First-principles data

r²SCAN run on CsNb3Te6 (space group P-1), wavelength: 555, thickness: 200 finished: R(555 nm) = 34 %, localised surface plasmon Q factor (−ε1/ε2) for 555 nm light = 0.00, perceptual lightness L* = 65, redness (a*) = 3, b* value = 5, chroma √(a*² + b*²) = 6